rev-vdW-DF2 gives atomic H adsorbed on Ir(211) precovered with 1.6 (MeCp) per nm² (lateral cell area: 1.82 nm²) a shortest H-Ir distance (adsorbate H, surface Ir) of 1.79 angstrom.
rev-vdW-DF2 predicts that SiH₃Cl on the Si-terminated IrSi(011) surface (axes b < a < c) with a precoverage of 5.1 F per nm² (lateral cell area: 1.57 nm²) (remark: it may split as it lands) has a shortest H-Ir distance (adsorbate H, surface Ir) of 1.90 angstrom, a r_max(Si–H), adsorbate-internal bonds of 1.57 angstrom and a Si–Cl bond length in the adsorbate of 2.05 angstrom.